Calculated properties

We ran r²SCAN+rVV10 on trigonal AsGeTe₃ (P-31m, No. 162) and found that its arsenic 4p occupation number per atom is 2.9, its band center ε_4p − E_VBM of occupied As states is -4.12 eV, its tellurium 5s occupation number per atom is 1.9, its band center ε_5s − E_VBM of occupied Te states is -11.20 eV, its tellurium 5p occupation number per atom is 4.1 and its band center ε_5p − E_VBM of occupied Te states is -2.77 eV.
We ran r²SCAN on Np(BH4)3 (Fm-3c) and found that its neptunium 6d occupation number per atom is 1.6, its band center ε_6d − E_VBM of occupied Np states is -5.25 eV, its neptunium 5f occupation number per atom is 4.3, its band center ε_5f − E_VBM of occupied Np states is -0.12 eV, its boron 2p occupation number per atom is 2.6 and its band center ε_2p − E_VBM of occupied B states is -4.09 eV.
We ran r²SCAN+rVV10 on monoclinic CrNb₂Te₆ (C2/m, No. 12) and found that its chromium 3d occupation number per atom is 4.9, its DOS-weighted average of E − E_F over occupied Cr 3d states is -1.94 eV, its niobium 4d occupation number per atom is 4.2, its DOS-weighted average of E − E_F over occupied Nb 4d states is -2.51 eV, its tellurium 5s occupation number per atom is 1.8 and its DOS-weighted average of E − E_F over occupied Te 5s states is -11.17 eV.
We ran r²SCAN+rVV10 on C12H20N12Na2NiO18 (P-1) and found that its nickel 3d occupation number per atom is 8.5, its band center ε_3d − E_VBM of occupied Ni states is -0.95 eV, its carbon 2p occupation number per atom is 1.5, its band center ε_2p − E_VBM of occupied C states is -7.64 eV, its oxygen 2p occupation number per atom is 4.8 and its band center ε_2p − E_VBM of occupied O states is -4.70 eV.
We ran r²SCAN on hexagonal BaIn₂Pd₄Sr (P-6m2, No. 187) and found that its barium 5p occupation number per atom is 6.0, its DOS-weighted average of E − E_F over occupied Ba 5p states is -13.86 eV, its palladium 4d occupation number per atom is 9.5, its DOS-weighted average of E − E_F over occupied Pd 4d states is -2.83 eV, its indium 5s occupation number per atom is 1.4 and its DOS-weighted average of E − E_F over occupied In 5s states is -5.87 eV.
When hexagonal Pt₂Sn₂Zn₃ (P6₃/mmc, No. 194) is calculated with r²SCAN, the platinum 5d occupation number per atom is 9.2, the DOS-weighted average of E − E_F over occupied Pt 5d states is -3.91 eV, the zinc 3d occupation number per atom is 10, the DOS-weighted average of E − E_F over occupied Zn 3d states is -7.67 eV, the tin 5s occupation number per atom is 1.5 and the DOS-weighted average of E − E_F over occupied Sn 5s states is -7.69 eV.
We ran r²SCAN+U on monoclinic Na₃O₆TiV₂ (C2/m, No. 12) and found that its titanium 3d occupation number per atom is 1.9, its band center ε_3d − E_VBM of occupied Ti states is -5.44 eV, its vanadium 3d occupation number per atom is 3.3, its band center ε_3d − E_VBM of occupied V states is -1.98 eV, its oxygen 2p occupation number per atom is 5.1 and its band center ε_2p − E_VBM of occupied O states is -4.67 eV.
We ran r²SCAN+rVV10 on monoclinic CsH₆N₂Te (C2/c, No. 15) and found that its tellurium 5s occupation number per atom is 1.9, its DOS-weighted average of E − E_F over occupied Te 5s states is -10.90 eV, its tellurium 5p occupation number per atom is 4.7 and its DOS-weighted average of E − E_F over occupied Te 5p states is -2.28 eV.
We ran r²SCAN on monoclinic AlLaS₃ (P2₁/c, No. 14) and found that its lanthanum 5d occupation number per atom is 1.7, its lanthanum 4f occupation number per atom is 0.2, its band center ε_4f − E_VBM of occupied La states is -1.43 eV, its aluminum 3p occupation number per atom is 1.6, its sulfur 3p occupation number per atom is 4.7 and its band center ε_3p − E_VBM of occupied S states is -1.96 eV.
When tetragonal MgPd₁₂Sc₃ (P4/mmm, No. 123) is calculated with r²SCAN, the scandium 3d occupation number per atom is 1.7, the DOS-weighted average of E − E_F over occupied Sc 3d states is -2.60 eV, the palladium 4d occupation number per atom is 9.4 and the DOS-weighted average of E − E_F over occupied Pd 4d states is -2.68 eV.
When BaCaMgSe3 (Cmcm) is calculated with r²SCAN+rVV10, the barium 5p occupation number per atom is 6.0, the band center ε_5p − E_VBM of occupied Ba states is -12.44 eV, the selenium 4p occupation number per atom is 5.4 and the band center ε_4p − E_VBM of occupied Se states is -1.47 eV.
We ran r²SCAN on trigonal Al₂CNZr₄ (P-3m1, No. 164) and found that its nitrogen 2p occupation number per atom is 4.0 and its DOS-weighted average of E − E_F over occupied N 2p states is -5.25 eV.
We ran r²SCAN on orthorhombic F₁₁Nb₂Sn (Ibam, No. 72) and found that its tin 5s occupation number per atom is 1.9, its DOS-weighted average of E − E_F over occupied Sn 5s states is -5.26 eV, its tin 5p occupation number per atom is 0.6, its DOS-weighted average of E − E_F over occupied Sn 5p states is -7.87 eV, its niobium 4d occupation number per atom is 2.3 and its DOS-weighted average of E − E_F over occupied Nb 4d states is -7.34 eV.
When Hf2Fe3Ge (R-3m) is calculated with r²SCAN, the germanium 4p occupation number per atom is 3.2 and the DOS-weighted average of E − E_F over occupied Ge 4p states is -4.19 eV.
When orthorhombic GdO₇SbScY (Imma, No. 74) is calculated with r²SCAN, the scandium 3d occupation number per atom is 1.2, the band center ε_3d − E_VBM of occupied Sc states is -2.50 eV, the antimony 5s occupation number per atom is 0.7, the band center ε_5s − E_VBM of occupied Sb states is -8.08 eV, the antimony 5p occupation number per atom is 1.0 and the band center ε_5p − E_VBM of occupied Sb states is -4.84 eV.
We ran r²SCAN+U on K2NaMnO4 (Fddd) and found that its potassium 3p occupation number per atom is 6.0, its band center ε_3p − E_VBM of occupied K states is -12.83 eV, its manganese 3d occupation number per atom is 4.8, its band center ε_3d − E_VBM of occupied Mn states is -4.24 eV, its oxygen 2p occupation number per atom is 5.0 and its band center ε_2p − E_VBM of occupied O states is -2.72 eV.